formula; symmetry; system; theory; result; measured
indium phosphide (InP); -; (110) slab, 4.2 Å film; HSE06@PBE; calculated energy band gap 2.5 eV; bulk InP (sphalerite, F-43m): band gap = 1.3 eV
SiC3; P-4m2; -; GFN1-xTB (tight binding); "isotropic shear modulus μ (Hill approximation) 221.7 GPa; Young's modulus (Voigt–Reuss–Hill average) 538.5 GPa; Poisson's ratio (Voigt–Reuss–Hill average) 0.214; longitudinal wave velocity of the polycrystalline aggregate 13.71 km/s; polycrystalline shear wave velocity 8.268 km/s; Debye temperature (elastic) 1349 K"; -